PBEsol+D3(BJ) predicts that Al2In2AsBi3 (space group Pmm2) (remark: doubtful: it includes the strain energy of another functional's geometry) has a ΔH_mix relative to Al4AsBi3 (Pmm2) and In4AsBi3 (Pmm2) of 3.705 meV/atom.
DFT-HSE06 predicts that Al3InAsBi3 (space group Pmm2) has a ΔH_mix relative to Al4AsBi3 (Pmm2) and In4AsBi3 (Pmm2) of 6.312 meV/atom.